First-principles data

compound	case	method	remark	initial-state Ga 1s binding energy relative to the average for gallium in the defect-free film [eV]	ΔEB(Ga 1s, initial state) with respect to the same site in the defect-free cell [eV]
a-In–Ga–Zn–O with cation ratio In:Ga:Zn = 3:1:2	Ga atom (bonded to 5 O; to 4 O without the defect; 3.86 Å from the defect) at interstitial H (charge -1; as H on metal; nearest metals Zn at 1.7 Å, Zn at 1.7 Å, In at 3.0 Å, In at 3.2 Å and Ga at 3.3 Å)	DFT-r2SCAN	not checked against measurements; a learned potential made the glass; the structure isn't a minimum in HSE06; usually not the lowest form at this charge; includes a lasting rearrangement of the glass; without the cell's charged background, about 0.2 eV higher per unit of positive charge; with the core hole its sign may differ	0.23	-0.15